At the PW6B95-D3(BJ)//ωB97X-D3(BJ) level, the gas-phase protolysis Pt(CH3)2(cod) + PH3 → Pt(CH3)(PH2)(cod) + CH4 (cod: 1,5-cyclooctadiene) (remark: the same calculation in ωB97M-V missed its lab check on transition metals' reaction enthalpies) shows an enthalpy change of the reaction at 298 K of -92.9 kJ mol⁻¹. According to PBE0-D3(BJ)//ωB97X-D3(BJ), the homogeneous gas reaction Al(C2H5)3 + O → Al(C2H4)(C2H5)2 + OH (abstraction by O) has an enthalpy change of the reaction at 298 K of -78.7 kJ mol⁻¹.